α-Al2O3 (0001) (hydroxylated, bridging OH: 15.3 nm⁻²), C atom (in C2H6Ga; bonded to 3 H and Ga; one of 2 alike) of the adsorbed product of the step O-H* + GaMe3 → O-GaMe2* + CH4, coverage 0.73 per nm²; r²SCAN on r²SCAN+rVV10 geometries (remark: the product may have lower forms); Bader charge of C (ground state): -0.43 e; Bader charge of C (with the core hole, counting its charge): -1.23 e; adsorbate's gain of Bader electrons with the core hole (which overstates the charge transfer): 0.15
α-cristobalite SiO2 (101) with silanol number α_OH = 4.9 nm⁻² (single silanols), C atom (in C4H9AlO; bonded to 2 H and Al) of the adsorbed product of the step O-AlMe(OiPr)* + H → O-Al(OiPr)(CH2)* + H2 (earlier: AlMe2(OiPr) monomer binds at O-H and loses Me as CH4), coverage 0.61 per nm²; r²SCAN on r²SCAN+rVV10 geometries (remark: the product may have lower forms); Bader charge of C (ground state): -0.81 e; Bader charge of C (with the core hole, counting its charge): -1.01 e; local spin moment of C (ground state): 0.44 μB; local spin moment of C (with the core hole): 0.63 μB; adsorbate's gain of Bader electrons with the core hole (which overstates the charge transfer): 0.14
bare Ru(0001), C atom (in C8H10ORu; bonded to 3 H and C) of reacted RuCpEt(CO)2 (split into C8H10ORu (on Ru) and CO (on Ru)), coverage 0.99 per nm²; r²SCAN on r²SCAN+rVV10 geometries (remark: other products may be lower); Bader charge of C (ground state): 0.01 e; Bader charge of C (with the core hole, counting its charge): -1.11 e; adsorbate's gain of Bader electrons with the core hole (which overstates the charge transfer): 0.67
Mo(110), with half a layer of O in threefold hollows (2×1), C atom (bonded to 3 H and O; C-O 1.45 Å; one of 2 alike) of intact adsorbed Hf(OMe)4, coverage 0.89 per nm²; r²SCAN on r²SCAN+rVV10 geometries; Bader charge of C (ground state): 0.37 e; Bader charge of C (with the core hole, counting its charge): -0.66 e; adsorbate's gain of Bader electrons with the core hole (which overstates the charge transfer): 0.38
(111) surface of iridium with 25% of its fcc hollows occupied by oxygen in a 2×2 superstructure, C atom (bonded to 3 H and Al; one of 2 alike) of intact adsorbed AlMe2Cl, coverage 0.98 per nm²; r²SCAN on r²SCAN+rVV10 geometries (remark: at best metastable, as a reacted form is lower); Bader charge of C (ground state): -0.70 e; Bader charge of C (with the core hole, counting its charge): -1.36 e; adsorbate's gain of Bader electrons with the core hole (which overstates the charge transfer): 0.26
(111)-oriented TiN with O on every N site of the next growth layer and H attached to one of every three such O atoms, C atom (in C4H12N, which has no bond to the surface; bonded to 2 H, N and C) of reacted BuNH2 (turned into C4H12N (with H from the slab, with no bond to the surface)), coverage 1.08 per nm²; r²SCAN on r²SCAN+rVV10 geometries (remark: an idealized termination; other products may be lower); Bader charge of C (ground state): 0.33 e
Rh(111) (clean surface), C atom (in CH3; bonded to 3 H, and to 3 Rh of the surface; one of 2 alike) of reacted InMe3 (split into CH3In (on Rh) and 2 × CH3 (on Rh)), coverage 1.01 per nm²; r²SCAN on r²SCAN+rVV10 geometries (remark: other products may be lower); Bader charge of C (ground state): -0.37 e; Bader charge of C (with the core hole, counting its charge): -1.16 e; adsorbate's gain of Bader electrons with the core hole (which overstates the charge transfer): 0.76
TiSi2(001) (Strukturbericht C54, clean surface), C atom (bonded to 3 H and N; one of 4 alike) of intact adsorbed SiMe2(NMe2)2, coverage 0.64 per nm²; r²SCAN on r²SCAN+rVV10 geometries (remark: the thin slab distorts; the surface is metastable, as it has a lower form); Bader charge of C (ground state): 0.27 e; Bader charge of C (with the core hole, counting its charge): -0.83 e; adsorbate's gain of Bader electrons with the core hole (which overstates the charge transfer): 0.37; range of the initial-state C 1s shifts over the like atoms (highest less lowest): 0.38 eV
chlorine-passivated Si(100)-2×1 surface with a single Cl on every dimer atom, C atom (bonded to H and 2 N) of intact adsorbed imidazole, coverage 0.85 per nm²; r²SCAN on r²SCAN+rVV10 geometries (remark: a bond of the surface opens; less sure, as electrons probably drifted into a level that the hole pulls down); Bader charge of C (with the core hole, counting its charge): -0.18 e; adsorbate's gain of Bader electrons with the core hole (which overstates the charge transfer): 0.39
bare monoclinic HfO2(001), C atom (in C2H5S; bonded to 2 H, C and S) of reacted EtSH (split into C2H5S (on Hf) and H (on O)), coverage 0.95 per nm²; r²SCAN on r²SCAN+rVV10 geometries (remark: the surface is metastable, as it has a lower form; other products may be lower); Bader charge of C (ground state): 0.02 e; Bader charge of C (with the core hole, counting its charge): -1.05 e; adsorbate's gain of Bader electrons with the core hole (which overstates the charge transfer): 0.21
hydroxylated wurtzite ZnO(0001), with 5.6 bridging OH per nm², C atom (in CH3; bonded to 3 H, and to Zn of the surface) of reacted InMe3 (split into C2H6In (on O) and CH3 (on Zn)), coverage 0.92 per nm²; r²SCAN on r²SCAN+rVV10 geometries (remark: the slab has an unscreened polarization field; other products may be lower); Bader charge of C (ground state): -0.35 e; Bader charge of C (with the core hole, counting its charge): -1.17 e; adsorbate's gain of Bader electrons with the core hole (which overstates the charge transfer): 0.37
gaseous (dimethylamino)trimethylsilane (SiMe3(NMe2)), C atom (bonded to 3 H and N; one of 2 alike), isolated molecule; r²SCAN on r²SCAN+rVV10 geometries; Bader charge of C (ground state): 0.34 e; Bader charge of C (with the core hole, counting its charge): -0.76 e